| Crystal | Symmetry | Case | Functional | Remark | Result |
|---|---|---|---|---|---|
| alpha-Al₂O₃ | - | germanium–vacancy complex (Ge_Al–V_Al), charge -1, spin 1/2, about C1 symmetry, nucleus: Al with 6 O at 1.83 to 1.96 Å, 1.87 Å from the atom with the most spin | DFT-HSE06 | the isotropic part lacks core polarization | principal ²⁷Al hyperfine value (smallest in size) -21.9 MHz; principal ²⁷Al hyperfine value (middle in size) -25.2 MHz; principal ²⁷Al hyperfine value (largest in size) -26.1 MHz |
| third intermediate in the aqueous cleavage of the Ge-O bond of GeF3-OGe(OH)3 (a cluster model of GeO2) by H3PO4 | - | 3 further explicit waters, etchant at 1 mol/L, associative path; at this point: adduct | B3LYP-D4/C-PCM | - | Ge-O distance (bond to the leaving group) 1.995 Å |
| gas-phase reaction Ba(NMe2)2 → BaH(NMe2) + MeN=CH2 | - | - | transition-state theory on CCSD(T)//PBE0-D3(BJ) | not checked against measurements; the saddle lies below the separated products | log10 of the high-pressure rate constant in s⁻¹ (200 °C) 0.5; log10 of the high-pressure rate constant in s⁻¹ (300 °C) 3.8; log10 of the high-pressure rate constant in s⁻¹ (400 °C) 5.8 |
| sodium on the boron site in freestanding monolayer h-BN | - | - | DFT-HSE06 | may be a broken-symmetry spin state; such sites, shapes and spins missed their lab check | net spin moment (charge +1) 1 μB |
| hexagonal TaB₂ | P6/mmm | aluminum diffusion via vacancies, occupying the Ta lattice site, associated with a missing Ta atom | PBEsol on r²SCAN geometries | not checked against measurements | solute-vacancy binding energy (positive if they attract) 0.02 eV |
| gaseous NiF(OH)⁻ | - | doublet, anion of: fluoro(hydroxo)nickel | ωB97X-D3(BJ) | - | harmonic wavenumber (mode 1 of 6 in ascending order) 139 cm-1; harmonic wavenumber (mode 2 of 6 in ascending order) 193 cm-1; harmonic wavenumber (mode 3 of 6 in ascending order) 485 cm-1; harmonic wavenumber (mode 4 of 6 in ascending order) 612 cm-1; harmonic wavenumber (mode 5 of 6 in ascending order) 702 cm-1; harmonic wavenumber (mode 6 of 6 in ascending order) 3848 cm-1 |
| gaseous Sb(vinyl) | - | name: vinylantimony | ωB97M-V without VV10//ωB97X-D3(BJ) | not checked against measurements | mean static electronic polarizability 10.6 Å³ |
| amorphous MgSiO3 | - | reaction Si-O + H2O → Si-OH + H-O of one molecule with one Si-O bond, at one 1.62 Å bond picked as typical, with the attacked Si bonded to 4 O, and the leaving O to 2 Si at an angle of 122° to the bond, before the molecule comes | r²SCAN+rVV10 | a learned potential made the glass | Bader charge of the attacked Si 3.22 e; Bader charge of the leaving O -1.64 e |
| the aqueous cleavage of the Si-Ge bond of Si(GeH3)(OH)2-GeH3 (a cluster model of SiGe) by HF2⁻ with NH4⁺ | - | 3 further explicit waters, etchant at 1 mol/L, its parts already together, associative path | PBE0-D3(BJ)/SMD//B3LYP-D4 | this method missed its lab check | Gibbs energy of the product complex relative to the separated reactants (25 °C) -74.7 kJ/mol |
| gas-phase electron-impact dissociative ionization LiI + e⁻ → Li⁺ + I + 2e⁻ | - | - | CCSD(T)//ωB97X-D3(BJ) | not checked against measurements | thermochemical threshold energy at 0 K 8.87 eV |
| dissociation of AlCl(NiPr₂)⁺ into AlCl⁺ and NiPr₂ in the gas phase | - | - | ωB97M-V//ωB97X-D3(BJ) | not checked against measurements | dissociation energy at 0 K 4.87 eV |
| gaseous Ru(CH3NC(CH2)NCH3)(Me-amd)(CO)2 | - | Me-amd: N,N'-dimethylacetamidinate | ωB97X-D3(BJ) | - | dipole moment 4.25 D |
| bare (110) face of molybdenum | - | dichlorobis(cyclopentadienyl)hafnium adsorbed, surface cell area 1.12 nm² | RPBE//r²SCAN+rVV10 | not checked against measurements | molecular adsorption energy (negative if bound) 0.17 eV |
| Mn at the symmetric [12̄10] tilt grain boundary with (101̄1) boundary plane in hcp Ru | - | solute at its minimum-energy site, area per solute 0.66 nm² | DFT-r2SCAN | - | shortest Mn-Ru distance from the solute 2.51 Å; Bader charge of the Mn solute 0.66 e; Hirshfeld magnetic moment of the Mn solute 2.96 μB; Voronoi volume of the Mn solute 12.9 Å³ |
| shorted MIM structure with rhodium-terminated RhAl(001) plates and a (001)-oriented P4mm KNbO₃ insulator | - | ferroelectric thickness 17 cation layers, NbO₂ terminal planes, CsCl-structure RhAl contacts strained to match the film, ideally abrupt interfaces, one domain | PBEsol with a finer k-mesh on r²SCAN+rVV10 geometries | the same calculation in HSE06 missed its lab check; the electrode is strained by up to 5.6%; sensitive to the k-mesh; carriers spilled into the film in r2SCAN+rVV10, so barriers and fields reflect a pinned band edge, not the interface | electron barrier (interface that the polarization points away from) 0.02 eV; electron barrier (interface that the polarization points toward) -0.40 eV; hole barrier (interface that the polarization points away from) 1.53 eV; hole barrier (interface that the polarization points toward) 1.95 eV |
| gas-phase dissociation Sn(vinyl)3 → Sn(vinyl)2 + C2H3 | - | - | ωB97M-V//ωB97X-D3(BJ) | not checked against measurements | bond dissociation energy at 0 K 1.85 eV |